Task: estimate the HISS result for CaAuAl (space group P-62m).
Answer: DOS near EF (about ±0.2 eV) 0.434 states/eV per atom